Relaxed structures from a DFT study of these cases:
- C on N's site with added H near the interface of Al2O3 on GaN(0001)
- C on N's site near the interface of Al2O3 on GaN(0001)

They can include metastable forms and reference structures, such as a clean host or a free molecule. Learned potentials proposed many of the starting structures, and made any amorphous part.

A periodic cell (Al52CGa75H5N74O79, charge +1, net moment 1 μB), relaxed in r2SCAN:
286
Lattice="11.4785 0 0 -0.4415 11.47 0 -0.3313 -0.3754 23.6772" pbc="T T T"
N 7.853 5.497 0.035
N 0.789 10.088 0.036
N 8.734 2.455 0.102
N 2.521 4.007 0.082
N 10.946 4.786 0.123
N 6.961 8.555 0.148
N 6.534 0.173 0.223
N 0.333 1.685 0.185
N 4.746 6.266 0.157
N 3.902 9.369 0.183
N 1.68 7.062 0.253
N 10.04 7.833 0.291
N 9.152 10.888 0.282
Ga 5.154 1.483 0.661
Ga 2.154 2.193 0.69
Ga 7.35 3.736 0.658
Ga 4.314 4.471 0.733
Ga 2.54 10.628 0.734
Ga 8.294 0.729 0.837
Ga 10.467 3.003 0.752
Ga 1.217 5.242 0.789
Ga 9.565 6.006 0.79
Ga 6.55 6.752 0.759
Ga 3.483 7.576 0.798
Ga 0.336 8.359 0.823
Ga 5.667 9.829 0.814
Ga 10.962 11.336 0.791
Ga 8.68 9.084 0.88
N 5.179 1.439 2.658
N 2.107 2.203 2.669
N 10.494 2.966 2.711
N 7.394 3.726 2.665
N 4.315 4.495 2.701
N 9.6 6.015 2.747
N 6.525 6.792 2.724
N 3.442 7.569 2.74
N 2.534 10.625 2.706
N 10.951 11.374 2.74
N 8.282 0.684 2.767
N 1.222 5.264 2.751
N 0.349 8.33 2.765
N 8.722 9.089 2.807
N 5.649 9.856 2.754
Ga 3.427 0.938 3.335
Ga 0.349 1.697 3.349
Ga 5.641 3.209 3.311
Ga 2.56 3.975 3.321
Ga 10.929 4.745 3.334
Ga 7.823 5.496 3.343
Ga 4.761 6.278 3.342
Ga 6.503 0.184 3.355
Ga 8.714 2.474 3.352
Ga 1.68 7.055 3.356
Ga 10.054 7.8 3.38
Ga 6.954 8.57 3.396
Ga 3.87 9.367 3.351
Ga 0.792 10.111 3.396
Ga 9.175 10.883 3.39
N 6.505 0.175 5.309
N 3.411 0.944 5.303
N 0.344 1.692 5.317
N 8.696 2.426 5.311
N 5.661 3.199 5.279
N 2.61 3.964 5.28
N 10.68 4.666 5.285
N 7.782 5.511 5.3
N 4.742 6.296 5.309
N 1.708 7.096 5.303
N 10.061 7.793 5.339
N 6.965 8.588 5.345
N 3.877 9.392 5.309
N 0.781 10.093 5.347
N 9.184 10.877 5.344
Ga 5.179 1.435 5.946
Ga 4.397 4.479 5.919
H -0.047 4.907 5.925
Ga 8.266 0.652 5.962
Ga 2.097 2.207 5.979
Ga 10.434 2.857 5.992
Ga 7.407 3.72 5.951
Ga 9.489 6.059 5.975
Ga 6.506 6.806 5.952
Ga 3.481 7.636 5.952
Ga 0.34 8.31 5.995
Ga 8.746 9.092 5.973
Ga 5.643 9.877 5.959
Ga 2.537 10.638 5.973
Ga 10.95 11.373 5.992
Ga 1.714 5.397 6.105
N -0.072 -0.103 7.949
N 8.286 0.653 7.915
N 5.172 1.448 7.896
N 2.093 2.206 7.941
N 10.489 2.916 7.939
N 7.414 3.73 7.901
N 4.332 4.51 7.868
N 9.581 6.015 7.914
N 6.54 6.814 7.896
N 3.447 7.602 7.902
N 0.352 8.303 7.947
N 8.773 9.081 7.924
N 5.64 9.883 7.906
N 2.532 10.633 7.925
C 1.209 5.269 7.95
Ga 5.648 3.22 8.52
Ga 4.774 6.309 8.503
Ga 6.984 8.615 8.524
Ga 6.512 0.197 8.567
Ga 3.43 0.926 8.599
Ga 0.342 1.663 8.645
Ga 8.721 2.429 8.561
Ga 2.617 3.954 8.602
Ga 10.892 4.724 8.575
Ga 7.827 5.518 8.575
Ga 1.714 7.08 8.634
Ga 10.068 7.773 8.599
Ga 3.88 9.381 8.557
Ga 0.795 10.084 8.628
Ga 9.194 10.87 8.586
N 5.632 3.254 10.436
N 4.781 6.324 10.419
N 6.485 0.25 10.508
N 3.398 0.927 10.545
N 8.735 2.443 10.491
N 2.615 3.97 10.537
N 7.809 5.53 10.529
N 10.073 7.747 10.546
N 6.99 8.667 10.451
N 3.857 9.381 10.49
N 9.218 10.883 10.528
N 0.346 1.635 10.633
N 10.863 4.735 10.557
N 1.708 7.044 10.599
N 0.802 10.019 10.583
Ga 1.213 5.219 11.006
Ga 7.394 3.717 11.067
Ga 4.389 4.564 11.096
Ga 6.513 6.872 11.086
Ga 3.498 7.596 11.115
Ga 8.775 9.106 11.103
Ga 5.638 9.924 11.077
Ga 8.278 0.661 11.194
Ga 5.148 1.522 11.182
Ga 2.12 2.206 11.233
Ga 10.469 2.926 11.159
Ga 2.537 10.611 11.223
Ga 9.533 6.014 11.29
Ga 0.334 8.242 11.28
Ga -0.515 11.27 11.311
H 8.306 0.589 12.724
O 1.093 5.033 12.836
O 6.591 7.393 12.843
O 4.787 1.949 12.945
O 7.315 3.366 12.883
O 4.787 4.79 12.926
O 3.892 7.514 12.906
O 9.08 8.965 12.927
O 5.339 10.002 12.887
O 1.827 2.457 13.06
O 10.389 3.002 13.088
O 9.034 6.131 13.14
O -0.246 10.713 13.098
O 2.558 10.841 13.097
O 0.224 7.859 13.175
Al 8.148 7.677 13.678
Al 5.602 3.312 13.758
Al 0.498 3.601 13.805
Al 5.304 8.389 13.825
Al 8.723 2.904 13.899
Al 4.033 6.07 13.934
Al 0.838 6.381 13.947
Al 4.167 10.897 13.949
Al 10.57 9.208 14.087
Al 1.132 11.15 14.318
Al 2.832 2.411 14.546
O 8.648 1.331 14.754
O -0.29 5.231 14.829
O 2.429 6.198 14.764
Al 9.338 5.736 14.924
O 6.967 8.627 14.862
O 5.529 0.482 15.014
O 4.114 3.609 14.996
O 4.253 9.426 14.981
O 5.086 6.862 15.075
O 9.646 7.627 15.105
O 3.037 0.749 15.223
O 0.411 0.793 15.18
O 6.649 2.983 15.234
O 8.976 4.018 15.195
O 0.709 9.633 15.236
O 9.439 10.249 15.224
Al 10.139 0.506 15.378
O 1.351 3.156 15.372
Al 7.02 1.177 15.599
O 7.53 5.947 15.656
Al 7.957 9.647 15.955
Al 6.504 7.323 16.14
Al 7.458 4.227 16.297
Al 4.495 0.847 16.505
Al 2.42 6.5 16.512
Al 0.616 1.981 16.645
Al -0.158 5.069 16.636
O 7.249 11.101 16.567
Al 4.34 3.972 16.729
Al 4.07 9.165 16.671
O 2.586 8.224 16.85
O 10.319 1.446 16.851
O 0.742 6.509 16.891
Al 0.975 9.104 16.894
O 9.73 5.828 16.964
Al 9.62 7.613 17.028
O 7.969 8.275 17.091
O 6.14 1.448 17.213
O 3.804 2.376 17.274
O 5.916 4.535 17.371
O 3.223 5.22 17.419
O 5.327 8.062 17.358
O 10.765 8.907 17.438
O -0.017 3.561 17.518
O 3.971 10.761 17.465
O 8.496 3.826 17.78
Al 9.55 2.465 18.036
Al 7.137 0.377 18.088
O 1.508 1.402 18.124
O 1.552 9.861 18.477
Al 9.054 5.366 18.702
O 8.484 1.196 18.77
Al 3.279 2.322 18.96
O 9.693 7.226 19.007
Al 5.066 7.683 19.071
Al 10.264 9.31 19.118
Al 1.525 -0.017 19.21
Al 5.883 4.642 19.199
O 5.899 10.8 19.257
O -0.636 11.027 19.309
Al 0.301 3.473 19.392
O 2.123 3.683 19.355
Al 2.918 5.325 19.375
O 4.639 6.017 19.432
O 3.741 8.819 19.432
O 8.675 10.128 19.359
Al 4.085 10.661 19.363
O 10.556 2.201 19.51
O 10.696 4.963 19.465
O 1.665 6.648 19.458
O 3.386 0.61 19.605
Al 9.855 0.505 19.681
O 4.794 3.275 19.665
O 7.526 5.214 19.707
Al 1.937 8.451 19.651
Al -0.201 6.672 19.822
O 6.496 8.097 19.94
Al 7.106 9.692 19.866
O 0.108 8.51 20.082
O 1.572 -0.277 21.141
O 6.722 2.083 21.338
O 0.528 3.621 21.319
O 3.032 5.141 21.305
O 3.973 10.629 21.328
O 9.319 0.631 21.416
Al 5.229 2.939 21.54
O 5.798 4.769 21.528
O 2.033 8.651 21.474
O 3.398 2.29 21.558
O 8.953 3.858 21.581
Al 7.594 5.132 21.641
O 10.784 6.324 21.566
O 7.233 9.762 21.638
Al 3.158 0.462 21.67
O 8.017 6.92 21.728
O 4.826 7.647 21.744
O 10.02 9.264 21.743
Al 0.468 9.593 21.76
Al 8.339 2.132 21.887
Al 2.227 3.645 21.863
Al 10.599 4.522 21.908
Al 6.628 8.071 21.883
Al 4.472 5.899 21.967
Al 3.66 9.008 22.003
Al 9.623 7.529 22.139
Al 8.758 10.479 22.139
H -0.019 1.285 22.841
H 6.236 -0.231 22.879
H 1.341 6.711 22.909
N 3.086 0.512 23.65
N 5.256 2.863 23.645

A periodic cell (Al52CGa75H5N74O79, charge +1, net moment 1 μB), relaxed in r2SCAN:
286
Lattice="11.4785 0 0 -0.4415 11.47 0 -0.3313 -0.3754 23.6772" pbc="T T T"
N 7.856 5.491 0.04
N 0.791 10.079 0.031
N 8.732 2.452 0.106
N 2.523 3.999 0.076
N 10.948 4.782 0.117
N 6.537 0.166 0.229
N 0.331 1.68 0.183
N 4.748 6.258 0.168
N 1.683 7.056 0.247
N 6.96 8.547 0.154
N 3.905 9.358 0.186
N 10.041 7.827 0.291
N 9.149 10.882 0.282
Ga 5.159 1.478 0.662
Ga 2.154 2.187 0.688
Ga 7.35 3.733 0.669
Ga 4.308 4.463 0.743
Ga 2.542 10.616 0.731
Ga 8.296 0.727 0.844
Ga 10.468 3.004 0.752
Ga 1.219 5.237 0.788
Ga 9.571 5.999 0.795
Ga 6.553 6.744 0.77
Ga 3.481 7.567 0.809
Ga 0.339 8.35 0.824
Ga 5.667 9.822 0.821
Ga 10.962 11.326 0.783
Ga 8.681 9.077 0.881
N 5.188 1.436 2.657
N 2.106 2.188 2.667
N 10.493 2.965 2.704
N 7.393 3.722 2.675
N 4.307 4.483 2.711
N 1.226 5.255 2.733
N 9.61 6.007 2.747
N 6.529 6.778 2.735
N 3.44 7.555 2.749
N 2.538 10.607 2.699
N 10.948 11.357 2.728
N 8.285 0.684 2.774
N 0.351 8.322 2.761
N 8.721 9.08 2.807
N 5.647 9.849 2.762
Ga 3.438 0.918 3.311
Ga 0.335 1.682 3.326
Ga 5.639 3.208 3.327
Ga 2.546 3.967 3.34
Ga 6.507 0.178 3.362
Ga 8.723 2.476 3.364
Ga 10.939 4.738 3.373
Ga 7.842 5.49 3.357
Ga 4.762 6.266 3.354
Ga 1.674 7.037 3.379
Ga 10.059 7.791 3.384
Ga 6.955 8.56 3.4
Ga 3.869 9.347 3.365
Ga 0.794 10.101 3.392
Ga 9.174 10.872 3.389
N 6.513 0.176 5.316
N 3.438 0.906 5.275
N 0.317 1.666 5.283
N 8.734 2.458 5.324
N 5.641 3.218 5.296
N 2.546 3.948 5.305
N 10.941 4.729 5.319
N 7.851 5.506 5.314
N 4.757 6.279 5.315
N 1.67 7.036 5.318
N 10.064 7.791 5.34
N 6.963 8.579 5.346
N 3.867 9.348 5.321
N 0.782 10.095 5.34
N 9.173 10.864 5.34
Ga 5.185 1.443 5.941
Ga 2.089 2.144 5.854
Ga 4.308 4.491 5.921
Ga 6.535 6.788 5.945
Ga 8.284 0.67 5.961
Ga 10.502 2.953 5.976
Ga 7.407 3.73 5.953
Ga 1.224 5.253 5.997
Ga 9.62 6.005 5.97
Ga 3.427 7.561 5.952
Ga 0.348 8.305 5.98
Ga 8.744 9.074 5.971
Ga 5.633 9.863 5.957
Ga 2.542 10.613 5.969
Ga 10.934 11.363 5.981
N 1.986 2.039 7.837
N 8.281 0.652 7.917
N 5.165 1.463 7.895
N 10.497 2.913 7.943
H 1.757 3.039 7.896
N 7.425 3.731 7.905
N 4.397 4.542 7.875
N 9.615 5.998 7.923
N 6.577 6.822 7.891
N 3.45 7.603 7.906
N 0.349 8.319 7.937
N 8.768 9.065 7.922
N 5.636 9.886 7.906
N 2.528 10.649 7.924
N -0.552 11.318 7.938
C 1.233 5.239 7.969
Ga 5.666 3.226 8.528
Ga 4.824 6.362 8.499
Ga 6.987 8.622 8.522
Ga 3.87 9.383 8.547
Ga 6.505 0.201 8.562
Ga 3.437 0.937 8.598
Ga 8.727 2.43 8.553
Ga 10.923 4.711 8.608
Ga 7.859 5.517 8.571
Ga 1.688 7.074 8.586
Ga 10.078 7.764 8.594
Ga 0.79 10.077 8.62
Ga 9.168 10.844 8.585
Ga 0.245 1.58 8.658
Ga 2.748 4.364 8.751
N 5.645 3.259 10.447
N 4.791 6.331 10.423
N 6.48 0.257 10.507
N 3.395 0.941 10.536
N 8.743 2.44 10.49
N 7.817 5.533 10.531
N 10.075 7.748 10.548
N 6.991 8.675 10.452
N 3.856 9.387 10.484
N 9.216 10.882 10.53
N 0.343 1.63 10.631
N 2.647 4.005 10.603
N 10.865 4.731 10.592
N 1.706 7.049 10.588
N 0.801 10.024 10.581
Ga 1.202 5.242 11.043
Ga 7.41 3.717 11.071
Ga 4.439 4.576 11.148
Ga 6.525 6.882 11.089
Ga 3.493 7.603 11.11
Ga 8.777 9.106 11.108
Ga 5.633 9.93 11.077
Ga 8.275 0.662 11.194
Ga 5.146 1.529 11.187
Ga 2.121 2.215 11.218
Ga 10.47 2.923 11.175
Ga 2.536 10.617 11.215
Ga 9.535 6.02 11.301
Ga 0.338 8.245 11.278
Ga -0.516 11.263 11.32
H 8.303 0.584 12.725
O 6.596 7.404 12.845
O 4.768 1.971 12.948
O 7.324 3.356 12.886
O 1.106 5.035 12.864
O 3.898 7.52 12.902
O 9.085 8.965 12.931
O 5.335 10.013 12.887
O 1.828 2.452 13.045
O 4.827 4.809 12.961
O 10.398 2.994 13.103
O 9.034 6.132 13.15
O -0.244 10.709 13.104
O 2.557 10.841 13.087
O 0.226 7.854 13.178
Al 8.151 7.68 13.685
Al 5.615 3.312 13.775
Al 0.51 3.594 13.814
Al 5.309 8.403 13.825
Al 8.729 2.902 13.911
Al 4.042 6.09 13.945
Al 0.842 6.386 13.968
Al 4.158 10.907 13.956
Al 10.575 9.203 14.092
Al 1.138 11.139 14.321
Al 2.857 2.396 14.518
O 8.659 1.326 14.758
O -0.284 5.23 14.845
O 2.44 6.205 14.774
Al 9.343 5.738 14.933
O 6.974 8.635 14.865
O 5.542 0.488 15.01
O 4.126 3.595 15.002
O 4.254 9.435 14.984
O 5.092 6.883 15.081
O 9.649 7.629 15.112
O 3.06 0.733 15.206
O 0.428 0.782 15.192
O 6.666 2.979 15.239
O 8.978 4.022 15.2
O 0.715 9.62 15.238
O 9.448 10.251 15.229
Al 10.154 0.508 15.382
O 1.378 3.14 15.362
Al 7.033 1.173 15.605
O 7.531 5.951 15.665
Al 7.966 9.651 15.958
Al 6.511 7.332 16.145
Al 7.46 4.23 16.303
Al 4.507 0.846 16.507
Al 2.429 6.505 16.521
Al 0.634 1.988 16.646
O 7.255 11.101 16.573
Al 4.336 3.964 16.733
Al -0.151 5.087 16.651
Al 4.078 9.169 16.674
O 10.329 1.468 16.843
O 0.742 6.541 16.88
O 2.6 8.225 16.858
Al 0.976 9.086 16.897
O 9.732 5.833 16.972
Al 9.621 7.617 17.036
O 7.972 8.28 17.095
O 6.148 1.448 17.216
O 3.807 2.367 17.279
O 5.915 4.529 17.371
O 3.217 5.214 17.421
O 5.335 8.068 17.364
O 10.763 8.912 17.443
O 0.022 3.577 17.516
O 3.98 10.763 17.469
O 8.501 3.828 17.784
Al 9.544 2.46 18.038
Al 7.138 0.373 18.093
O 1.513 1.401 18.131
O 1.554 9.855 18.478
Al 9.055 5.367 18.708
O 8.488 1.191 18.77
Al 3.284 2.316 18.966
O 9.694 7.228 19.014
Al 5.069 7.68 19.074
Al 10.266 9.311 19.125
Al 1.53 -0.023 19.211
Al 5.884 4.639 19.2
O 5.903 10.797 19.263
O -0.633 11.027 19.312
Al 0.308 3.473 19.39
O 2.133 3.678 19.366
Al 2.922 5.322 19.381
O 4.641 6.013 19.427
O 3.745 8.816 19.436
O 8.677 10.128 19.366
Al 4.09 10.656 19.369
O 10.559 2.204 19.503
O 10.701 4.963 19.461
O 1.666 6.644 19.455
O 3.391 0.603 19.61
Al 9.86 0.506 19.686
O 4.799 3.271 19.667
O 7.526 5.212 19.709
Al 1.941 8.448 19.653
Al -0.199 6.672 19.826
O 6.499 8.091 19.944
Al 7.108 9.686 19.871
O 0.112 8.508 20.086
O 1.576 -0.284 21.142
O 6.721 2.077 21.342
O 0.528 3.619 21.315
O 3.035 5.14 21.308
O 3.977 10.622 21.333
O 9.32 0.63 21.418
Al 5.23 2.935 21.543
O 5.799 4.765 21.533
O 2.037 8.644 21.475
O 3.401 2.284 21.558
O 8.952 3.854 21.579
Al 7.594 5.128 21.646
O 10.783 6.32 21.565
O 7.232 9.757 21.643
Al 3.162 0.455 21.673
O 8.017 6.915 21.731
O 4.828 7.638 21.747
O 10.019 9.26 21.741
Al 0.471 9.586 21.76
Al 8.337 2.129 21.892
Al 2.229 3.64 21.858
Al 10.599 4.518 21.908
Al 6.628 8.065 21.889
Al 4.474 5.893 21.98
Al 3.663 9 22.006
Al 9.623 7.524 22.141
Al 8.757 10.475 22.139
H -0.021 1.283 22.838
H 6.241 -0.242 22.884
H 1.349 6.71 22.904
N 3.09 0.504 23.652
N 5.257 2.86 23.65

A periodic cell (Al52CGa75H5N74O79, charge +1, net moment 1 μB), relaxed in r2SCAN:
286
Lattice="11.4785 0 0 -0.4415 11.47 0 -0.3313 -0.3754 23.6772" pbc="T T T"
N 7.859 5.493 0.039
N 0.793 10.084 0.036
N 8.736 2.453 0.107
N 2.525 4 0.073
N 10.95 4.782 0.117
N 6.539 0.168 0.231
N 0.333 1.681 0.18
N 4.75 6.261 0.162
N 1.684 7.059 0.247
N 6.963 8.55 0.153
N 3.906 9.362 0.184
N 10.042 7.829 0.291
N 9.153 10.885 0.285
Ga 5.158 1.479 0.664
Ga 2.156 2.186 0.681
Ga 7.353 3.734 0.666
Ga 4.314 4.465 0.733
Ga 2.544 10.621 0.735
Ga 8.299 0.729 0.846
Ga 10.473 3.003 0.753
Ga 1.222 5.238 0.785
Ga 9.573 6.001 0.793
Ga 6.555 6.746 0.766
Ga 3.483 7.57 0.804
Ga 0.339 8.354 0.823
Ga 5.669 9.824 0.821
Ga 10.965 11.332 0.791
Ga 8.684 9.08 0.883
N 5.186 1.435 2.66
N 2.111 2.184 2.656
N 10.502 2.961 2.709
N 7.4 3.723 2.672
N 4.319 4.485 2.698
N 1.232 5.254 2.735
N 9.612 6.011 2.747
N 6.533 6.781 2.731
N 3.444 7.558 2.744
N 2.542 10.612 2.705
N 10.955 11.367 2.738
N 8.289 0.685 2.777
N 0.354 8.325 2.761
N 8.727 9.083 2.81
N 5.651 9.849 2.761
Ga 3.434 0.925 3.332
Ga 5.647 3.207 3.323
Ga 2.563 3.955 3.314
Ga 4.766 6.267 3.349
Ga 6.51 0.179 3.363
Ga 0.354 1.69 3.35
Ga 8.73 2.477 3.366
Ga 10.937 4.738 3.363
Ga 7.843 5.491 3.356
Ga 1.679 7.044 3.369
Ga 10.063 7.794 3.389
Ga 6.96 8.562 3.403
Ga 3.873 9.35 3.366
Ga 0.797 10.104 3.397
Ga 9.181 10.877 3.395
N 6.518 0.175 5.314
N 3.426 0.921 5.296
N 0.346 1.684 5.313
N 8.742 2.461 5.325
N 5.651 3.214 5.288
N 2.58 3.936 5.271
N 10.947 4.73 5.316
N 7.851 5.507 5.313
N 4.76 6.284 5.307
N 1.675 7.031 5.316
N 10.07 7.791 5.347
N 6.97 8.58 5.348
N 3.868 9.348 5.32
N 0.785 10.095 5.345
N 9.185 10.87 5.346
Ga 5.185 1.441 5.945
Ga 4.329 4.492 5.916
Ga 1.274 5.206 5.866
Ga 11.389 -0.092 5.992
Ga 8.286 0.673 5.963
Ga 2.104 2.179 5.965
Ga 10.507 2.956 5.984
Ga 7.408 3.728 5.955
Ga 9.613 6.005 5.971
Ga 6.531 6.789 5.95
Ga 3.431 7.562 5.954
Ga 0.354 8.311 5.991
Ga 8.75 9.08 5.979
Ga 5.635 9.864 5.958
Ga 2.545 10.62 5.975
H 0.446 5.991 7.44
N -0.08 -0.098 7.947
N 8.282 0.651 7.914
N 5.167 1.45 7.891
N 2.083 2.202 7.925
N 10.481 2.916 7.946
N 7.402 3.731 7.905
N 4.303 4.515 7.86
N 9.59 6.003 7.93
N 6.534 6.812 7.894
N 3.448 7.604 7.904
N 8.769 9.078 7.929
N 5.638 9.884 7.904
N 2.53 10.634 7.924
C 1.14 5.322 7.961
N 0.354 8.32 7.953
Ga 5.621 3.232 8.508
Ga 2.551 3.99 8.513
Ga 4.765 6.304 8.494
Ga 6.979 8.612 8.523
Ga 3.877 9.382 8.55
Ga 6.504 0.2 8.562
Ga 3.416 0.936 8.586
Ga 0.336 1.663 8.636
Ga 8.711 2.426 8.555
Ga 7.827 5.522 8.568
Ga 10.07 7.773 8.604
Ga 0.786 10.089 8.622
Ga 9.191 10.869 8.586
Ga 10.838 4.681 8.663
Ga 1.733 7.112 8.658
N 5.614 3.259 10.431
N 4.769 6.328 10.414
N 6.474 0.255 10.505
N 3.386 0.935 10.536
N 8.723 2.443 10.49
N 2.575 3.992 10.477
N 7.799 5.533 10.527
N 6.981 8.668 10.451
N 3.85 9.386 10.485
N 9.211 10.883 10.529
N 0.332 1.636 10.627
N 10.839 4.729 10.614
N 1.701 7.056 10.618
N 10.066 7.746 10.555
N 0.794 10.024 10.582
Ga 1.2 5.229 11.01
Ga 7.376 3.72 11.059
Ga 4.355 4.564 11.07
Ga 6.499 6.873 11.085
Ga 3.493 7.605 11.121
Ga 8.765 9.109 11.107
Ga 5.627 9.93 11.077
Ga 8.265 0.663 11.192
Ga 5.13 1.528 11.178
Ga 2.108 2.227 11.198
Ga 10.453 2.911 11.183
Ga 2.529 10.622 11.217
Ga 9.513 6.021 11.309
Ga 0.326 8.253 11.29
Ga -0.52 11.274 11.313
H 8.303 0.583 12.722
O 1.101 5.034 12.841
O 6.584 7.396 12.842
O 4.768 1.951 12.948
O 7.308 3.366 12.877
O 4.766 4.787 12.907
O 3.892 7.52 12.908
O 9.072 8.965 12.93
O 5.331 10.009 12.886
O 1.832 2.463 13.032
O 10.388 2.99 13.106
O -0.252 10.709 13.1
O 2.551 10.833 13.092
O 9.021 6.133 13.152
O 0.214 7.856 13.181
Al 8.138 7.678 13.683
Al 5.598 3.317 13.751
Al 0.508 3.596 13.8
Al 5.299 8.396 13.825
Al 8.713 2.907 13.906
Al 4.033 6.071 13.927
Al 0.839 6.381 13.95
Al 4.156 10.906 13.951
Al 10.564 9.204 14.092
Al 1.131 11.138 14.318
Al 2.853 2.4 14.507
O 8.648 1.329 14.753
O -0.288 5.232 14.834
O 2.432 6.2 14.762
Al 9.339 5.74 14.932
O 6.962 8.629 14.864
O 5.536 0.482 15.011
O 4.121 3.608 14.99
O 4.251 9.431 14.982
O 5.084 6.861 15.074
O 9.64 7.632 15.11
O 3.052 0.741 15.205
O 0.421 0.784 15.185
O 6.654 2.983 15.225
O 8.971 4.024 15.196
O 0.706 9.621 15.237
O 9.438 10.254 15.227
Al 10.146 0.512 15.375
O 1.372 3.142 15.351
Al 7.023 1.178 15.598
O 7.528 5.951 15.665
Al 7.957 9.649 15.955
Al 6.499 7.325 16.141
Al 7.453 4.229 16.295
Al 4.5 0.849 16.501
Al 2.428 6.507 16.508
Al 0.631 1.992 16.637
Al -0.148 5.09 16.64
O 7.247 11.101 16.568
Al 4.332 3.971 16.723
Al 4.073 9.172 16.672
O 10.324 1.475 16.835
O 0.742 6.545 16.874
O 2.597 8.226 16.852
Al 0.971 9.081 16.892
O 9.734 5.832 16.966
Al 9.613 7.618 17.033
O 7.964 8.28 17.094
O 6.144 1.453 17.211
O 3.804 2.374 17.272
O 5.911 4.531 17.366
O 3.214 5.218 17.416
O 5.327 8.065 17.359
O 10.758 8.911 17.44
O 0.026 3.582 17.51
O 3.977 10.766 17.467
O 8.495 3.829 17.779
Al 9.537 2.46 18.034
Al 7.133 0.375 18.087
O 1.511 1.403 18.124
O 1.55 9.854 18.474
Al 9.054 5.366 18.702
O 8.485 1.188 18.766
Al 3.283 2.319 18.959
O 9.69 7.225 19.01
Al 5.067 7.681 19.071
Al 10.266 9.315 19.12
Al 1.528 -0.021 19.204
Al 5.883 4.638 19.194
O 5.901 10.799 19.26
O -0.634 11.031 19.308
Al 0.306 3.474 19.382
O 2.133 3.679 19.365
Al 2.919 5.325 19.375
O 4.64 6.014 19.426
O 3.742 8.817 19.434
O 8.678 10.128 19.368
Al 4.088 10.658 19.365
O 10.555 2.206 19.497
O 10.698 4.963 19.461
O 1.662 6.646 19.453
O 3.388 0.606 19.605
Al 9.858 0.507 19.683
O 4.801 3.269 19.665
O 7.524 5.212 19.706
Al 1.937 8.449 19.651
Al -0.203 6.672 19.823
O 6.496 8.095 19.942
Al 7.107 9.69 19.869
O 0.107 8.509 20.084
O 1.575 -0.282 21.139
O 6.724 2.077 21.341
O 0.528 3.617 21.312
O 3.034 5.143 21.305
O 3.977 10.625 21.329
O 9.323 0.632 21.417
Al 5.232 2.934 21.539
O 5.799 4.765 21.532
O 2.035 8.647 21.474
O 3.403 2.286 21.557
O 8.952 3.855 21.579
Al 7.595 5.13 21.641
O 10.783 6.321 21.564
O 7.233 9.76 21.642
Al 3.161 0.457 21.669
O 8.016 6.917 21.73
O 4.828 7.642 21.746
O 10.021 9.263 21.746
Al 0.471 9.59 21.761
Al 8.34 2.131 21.892
Al 2.23 3.642 21.852
Al 10.6 4.518 21.904
Al 6.628 8.068 21.886
Al 4.474 5.895 21.973
Al 3.662 9.003 22.003
Al 9.623 7.526 22.14
Al 8.759 10.478 22.14
H -0.024 1.28 22.836
H 6.244 -0.237 22.887
H 1.348 6.712 22.903
N 3.092 0.504 23.648
N 5.262 2.858 23.647
